compound, space group, method, result, experimental value
Y6C2PS3, C2/m, r²SCAN, 4d orbital population per Y atom (occupied states) 1.9; 2p orbital population per C atom (occupied states) 3.4; DOS-weighted average of E − EF over occupied C 2p states -1.95 eV; 3p orbital population per P atom (occupied states) 4.0; DOS-weighted average of E − EF over occupied P 3p states -3.06 eV; 3p orbital population per S atom (occupied states) 4.7, -
Br6In2RbU, No. 146, r2SCAN+U, splitting between the top valence band and the next same-spin band 0.00 eV; ΔE to VB top of opposite spin 1.17 eV, -
CCs2I18Zr7, No. 148, r2SCAN+rVV10, electron density-of-states effective mass 4.9 m0; effective density of states at the conduction band edge at 300 K 2.7e+20 per cm³; E_CB2 − E_CB1 0.00 eV; effective mass of a hole (m*h) 4.4 m0; density-of-states mass md* for holes 4.3 m0; effective density of states at the valence band edge at 300 K 2.2e+20 per cm³, -
BiCa2InO6, No. 148, r²SCAN, ΔE_hull 43 meV per atom; atomisation energy per atom 4.72 eV atom⁻¹; ρ 6.10 g/cc; formation energy per atom including spin-orbit coupling -2.079 eV atom⁻¹, -
Zr, Ibam, r²SCAN, B0 90 GPa, Zr (P63/mmc): bulk modulus 89.2 GPa
Ca2LiNpSe4, No. 10, r2SCAN+rVV10, calculated VBM–CBM gap 0.36 eV, -
FeIn3Y2, No. 194, r²SCAN, calculated VBM–CBM gap 0.00 eV, -
CuIrS4, No. 14, r²SCAN, minimum S–S interatomic distance 2.10 Å; Ir–S nearest-neighbor distance 2.37 Å; Cu–S nearest-neighbor distance 2.40 Å, -
CrMg2Nb2O8, No. 15, r2SCAN+U, splitting between the top valence band and the next same-spin band 1.24 eV, -
ErIr2Si2, No. 139, r²SCAN, Er 5d contribution to N(EF) in states per eV per Er atom 0.54; Ir 5d contribution to N(EF) in states per eV per Ir atom 0.30; Si 3p contribution to N(EF) in states per eV per Si atom 0.19, -
calcium pyroselenite, No. 61, r²SCAN, electron density-of-states effective mass 1.8 m0; effective density of states at the conduction band edge at 300 K 5.9e+19 per cm³; E_CB2 − E_CB1 0.02 eV; effective mass of a hole (m*h) 3.5 m0; density-of-states mass md* for holes 5.5 m0; effective density of states at the valence band edge at 300 K 3.3e+20 per cm³, -
AlMg2Rh, No. 99, r²SCAN, plasma energy 4.80 eV; RMS Fermi velocity 6.60 ×10⁵ m/s; resistivity–mean free path product (ρλ) 15.4 ×10⁻¹⁶ Ω m²; lowest free-carrier plasma energy 4.52 eV; maximum plasma frequency 5.31 eV; resistivity scaling figure of merit ρλ for the best axis 12.6 ×10⁻¹⁶ Ω m², -